a tetragonal Ag2Zr(100) slab (I4/mmm) (thickness t = 3.5 Å) was studied in r2SCAN, where its surface energy equals 1.64 J m-2.
The (101) surface of W4Rh5Zn (P4/mmm) (10.9 Å film) was studied in SevenNet-l3i5 (machine-learned potential), where its surface energy equals 2.28 J m-2.
a rhombohedral AlCu5AgPt(11-20) slab (R3m) (thickness t = 10.4 Å) was studied in PET-OMat-S (machine-learned potential), where its surface energy equals 1.26 J m-2.
an orthorhombic Sc3SiSe2(001) slab (Immm) (thickness t = 11.5 Å) was studied in HSE06 (remark: doubtful: it includes the strain energy of another functional's geometry), where its surface energy equals 0.80 J m-2.
a cubic SnNiRh2(110) slab (Fm-3m) (thickness t = 6.5 Å) was studied in HSE06 (remark: doubtful: it includes the strain energy of another functional's geometry), where its surface energy equals 1.09 J m-2.
Within PBEsol+U, an orthorhombic CuYO3(100) slab (Pnma) (thickness t = 6.2 Å) (remark: doubtful: it includes the strain energy of another functional's geometry) is found to have a surface energy of 1.22 J m-2.
The (001) surface of CoPd2 (Immm) (8.1 Å film) was studied in EAM (force field), where its surface energy equals 1.88 J m-2.
Within HISS, a monoclinic AlAg2(010) slab (P2_1/m) (thickness t = 10.4 Å) (remark: doubtful: it includes the strain energy of another functional's geometry) is found to have a surface energy of 1.02 J m-2.
Within r2SCAN, a monoclinic GaZnAgSe3(010) slab (Cm) (thickness t = 4.0 Å) is found to have a surface energy of 0.28 J m-2.
Within LDA, a tetragonal Rh8V(110) slab (I4/mmm) (thickness t = 11.3 Å) (remark: doubtful: it includes the strain energy of another functional's geometry) is found to have a surface energy of 2.86 J m-2.
Within r2SCAN, a cubic PtGe2(110) slab (Fm-3m) (thickness t = 10.6 Å) is found to have a surface energy of 0.78 J m-2.
Within HSE06, a tetragonal RuMo4Nb5(110) slab (P4/mmm) (thickness t = 4.5 Å) (remark: doubtful: it includes the strain energy of another functional's geometry) is found to have a surface energy of 2.85 J m-2.
an orthorhombic In3Ir(100) slab (Pnma) (thickness t = 3.7 Å) was studied in r2SCAN, where its surface energy equals 0.74 J m-2.
Within PBEsol, an InNaSi2O6 pyroxene(001) slab (thickness t = 7.7 Å) is found to have a surface energy of 1.26 J m-2.
Within r2SCAN, a tetragonal Zn2Au4Ce(100) slab (I4/mmm) (thickness t = 10.4 Å) (remark: doubtful: it includes the strain energy of another functional's geometry) is found to have a surface energy of 1.14 J m-2.
The (11-20) surface of MnPtGe (P-6m2) (4.2 Å film) was studied in MACE-MPA-0 (machine-learned potential), where its surface energy equals 1.14 J m-2.